Simulation summary

* NaSbSe2 (R-3m, #166): an optimally tuned hybrid (PBE-based) tuned share of exact exchange at short range 23.0 %, spread of the Wannier function that it's tuned on 3.76 Å²